Crystal & Symmetry & System & Method & Remark & Result \\
\hline
ordered HfSe0.5S2.5 & Pm & - & an optimally tuned hybrid (PBE-based, with a spin-orbit correction) & - & calculated lowest direct band gap minus fundamental band gap from the optimally tuned hybrid 0.08 eV \\
YMnSi & P4/nmm & - & r²SCAN & - & mean atomic volume 19.3 Å³/atom \\
P4O7S & P-1 & (10-1) surface & r2SCAN+rVV10 & - & surface energy γ 0.13 J/m^2 \\
CsTbTe4 & P4/nbm & - & r²SCAN & - & compression modulus 29 GPa \\
Mg2CdTe3 & Cc & - & HSEsol & - & calculated smallest direct gap 2.64 eV; calculated electronic band gap Eg with SOC included 2.35 eV; volumetric mass density 4.51 g cm⁻³; energy relative to competing phases 2 meV/atom \\
BiSbTe2S & R3m & - & r²SCAN & - & magnetization M 0.00 μB per atom \\
VO & Pmmn & - & Boltzmann equation in r2SCAN+U & without scattering by spins & κL,max/κL,min at 300 K from the r²SCAN+U phonon BTE 1.32; smallest principal value of the lattice thermal conductivity tensor at 300 K from the Boltzmann transport equation with r²SCAN+U 55.59 W m⁻¹ K⁻¹; mean phonon thermal conductivity κph at 300 K calculated using r2SCAN with a Hubbard U correction 63.8 W m⁻¹ K⁻¹ \\
Tm3CrO6 & R-3 & - & HSE & 4f levels left out & calculated smallest direct gap 4.89 eV \\
MgNi2Sn2 & Pmmn & - & the Boltzmann equation for a metal (r2SCAN, scaled by Ziman's formula, with PBEsol's spin-orbit correction) & - & Ziman resistivity ρe-ph at T = 77 K (r²SCAN plus SOC correction, if any) 2.09 uOhm cm \\
WSeS & P-3m1 & - & r2SCAN+rVV10 & - & lattice thermal conductivity along the most conductive direction at 300 K (BTE, r2SCAN) 80.74 W m⁻¹ K⁻¹ \\
Hf3SiO8 & C2 & - & HSE & - & calculated Eg 6.32 eV \\
CaMn2O4 & Fddd & - & r2SCAN+U & - & calculated Eg 2.14 eV \\